DFT results

crystal  case  method  remark  result
low quartz (SiO2)  Si-site Zr adjacent to an interstitial H atom, total spin moment of 1 μB in the 0 charge state and 0 μB in the -1 charge state, with a metastable structure in the -1 charge state  DD-r2SCAN  one charge is never the lowest (negative U); one vibration describes it poorly; such barriers missed their lab check, and real ones can be far lower  classical capture barrier from the configuration-coordinate curves (electron capture at charge 0) 0.01 eV; Marcus capture barrier (electron capture at charge 0) 0.00 eV; Marcus capture barrier (hole capture at charge -1) 1.44 eV
amorphous In-Ga oxide (In:Ga = 1:5)  Ga atom (bonded to 4 O; 3.46 Å from the defect) at interstitial H (charge +1; as a hydroxyl; nearest metals Ga at 2.4 Å, Ga at 2.5 Å, Ga at 2.6 Å, Ga at 3.0 Å and Ga at 3.4 Å)  r2SCAN  not checked against measurements; a learned potential made the glass; without the cell's charged background, about 0.2 eV higher per unit of positive charge; with the core hole its sign may differ  initial-state Ga 1s binding-energy shift (relative to its element's mean in the defect-free film) 0.15 eV; initial-state Ga 1s binding-energy shift (relative to the same atom without the defect) 0.00 eV
Ga solute at the Σ3 (112)[1-10] STGB in fcc Al  Al substitutional site, 0.7 Å off the boundary plane, 1 solute/0.78 nm²  r2SCAN  this method missed its lab check  segregation energy from a substitutional site in bulk Al (negative if bound) -0.16 eV
interstitial H near the interface of orthorhombic Hf0.5Zr0.5O2(100) on amorphous Al2O3  0.2 Å into the orthorhombic Hf0.5Zr0.5O2 from interface 2, bonded to 1 O at charge +1, bonded to 1 Al at charge -1  r2SCAN  one site in one model; the H stays a proton, with its electrons on the stack's own atoms; its depth differs with its charge; the same calculation in HSE06 missed its lab check  effective correlation energy U (charge 0) -2.54 eV